DFT results

Q: What does r2SCAN+rVV10 give for Ba$_2$InZrTe$_5$ (#36)?
A: The Ba 5d projected DOS at the Fermi level (states/eV per Ba atom) is 0.048, the In 5s projected DOS at the Fermi level (states/eV per In atom) is 0.15, the In 5p projected DOS at the Fermi level (states/eV per In atom) is 0.034, the Zr 4d projected DOS at the Fermi level (states/eV per Zr atom) is 1.18, the Te 5s projected DOS at the Fermi level (states/eV per Te atom) is 0.005 and the Te 5p projected DOS at the Fermi level (states/eV per Te atom) is 0.071.

Q: What does r²SCAN give for CePd₂Si₂ (I4/mmm)?
A: The Ce 5d projected DOS at the Fermi level (states/eV per Ce atom) is 0.48, the Ce 4f projected DOS at the Fermi level (states/eV per Ce atom) is 1.24, the Pd 4d projected DOS at the Fermi level (states/eV per Pd atom) is 0.28 and the Si 3p projected DOS at the Fermi level (states/eV per Si atom) is 0.30.

Q: What does r²SCAN give for SrRhCu (#12)?
A: The Sr 4d projected DOS at the Fermi level (states/eV per Sr atom) is 0.17, the Rh 4d projected DOS at the Fermi level (states/eV per Rh atom) is 0.95 and the Cu 3d projected DOS at the Fermi level (states/eV per Cu atom) is 0.25.

Task: estimate the r²SCAN result for Y$_3$NiPt$_2$Sn$_3$ (#189).
Answer: Y 4d projected DOS at the Fermi level (states/eV per Y atom) 0.32, Ni 3d projected DOS at the Fermi level (states/eV per Ni atom) 0.27, Pt 5d projected DOS at the Fermi level (states/eV per Pt atom) 0.13, Sn 5s projected DOS at the Fermi level (states/eV per Sn atom) 0.031 and Sn 5p projected DOS at the Fermi level (states/eV per Sn atom) 0.16

Task: estimate the r²SCAN result for ScAuAl2 (P4/mmm).
Answer: Sc 3d projected DOS at the Fermi level (states/eV per Sc atom) 0.62, Au 5d projected DOS at the Fermi level (states/eV per Au atom) 0.11 and Al 3p projected DOS at the Fermi level (states/eV per Al atom) 0.21

Task: estimate the r²SCAN result for HfCrB$_4$ (#55).
Answer: Hf 5d projected DOS at the Fermi level (states/eV per Hf atom) 0.31, Cr 3d projected DOS at the Fermi level (states/eV per Cr atom) 0.89 and B 2p projected DOS at the Fermi level (states/eV per B atom) 0.093

Task: estimate the r²SCAN result for Cu3SiSe4 (I-42m).
Answer: Cu 3d projected DOS at the Fermi level (states/eV per Cu atom) 0.75, Si 3p projected DOS at the Fermi level (states/eV per Si atom) 0.048 and Se 4p projected DOS at the Fermi level (states/eV per Se atom) 0.74

Task: estimate the r²SCAN result for Th$_3$Ni$_4$Si$_4$ (#71).
Answer: Th 6d projected DOS at the Fermi level (states/eV per Th atom) 0.69, Th 5f projected DOS at the Fermi level (states/eV per Th atom) 0.17, Ni 3d projected DOS at the Fermi level (states/eV per Ni atom) 0.55 and Si 3p projected DOS at the Fermi level (states/eV per Si atom) 0.31

Task: estimate the r²SCAN result for HfZrCSe (P-6m2).
Answer: Hf 5d projected DOS at the Fermi level (states/eV per Hf atom) 0.25, Zr 4d projected DOS at the Fermi level (states/eV per Zr atom) 0.30, C 2p projected DOS at the Fermi level (states/eV per C atom) 0.027 and Se 4p projected DOS at the Fermi level (states/eV per Se atom) 0.021

Q: What does r²SCAN give for Mn$_3$Ni$_{12}$In (#123)?
A: The Mn 3d projected DOS at the Fermi level (states/eV per Mn atom) is 0.17, the Ni 3d projected DOS at the Fermi level (states/eV per Ni atom) is 0.46, the In 5s projected DOS at the Fermi level (states/eV per In atom) is 0.065 and the In 5p projected DOS at the Fermi level (states/eV per In atom) is 0.20.

Q: What does r²SCAN give for ScMgCo (#63)?
A: The Sc 3d projected DOS at the Fermi level (states/eV per Sc atom) is 0.61 and the Co 3d projected DOS at the Fermi level (states/eV per Co atom) is 0.40.

Task: estimate the r²SCAN result for Y$_5$Rh$_2$In$_4$ (#55).
Answer: Y 4d projected DOS at the Fermi level (states/eV per Y atom) 0.59, Rh 4d projected DOS at the Fermi level (states/eV per Rh atom) 0.27, In 5s projected DOS at the Fermi level (states/eV per In atom) 0.030 and In 5p projected DOS at the Fermi level (states/eV per In atom) 0.42